DFT results

With PBEsol on HSE06 geometries, we obtain for Y_{i} in diamond cubic Si (space group Fd-3m) (charge 0, spin 3/2, about Td symmetry, nucleus: Si with 4 Si at 2.35 Å, 9.73 Å from the atom with the most spin, mean of 12 alike) (remark: the ground state is unsure; probably depends on the cell's size) a spin density integrated over the atom's Voronoi cell of 0.005 electrons.
With PBEsol on HSE06 geometries, we obtain for Mg_{Si} in 4H-SiC (4H polytype, charge +1, spin 3/2, on the quasi-cubic site of Si, about C3v symmetry, nucleus: Si with 4 C at 1.86 to 1.88 Å, 1.86 Å from the atom with the most spin, mean of 6 alike) a spin density integrated over the atom's Voronoi cell of 0.009 electrons.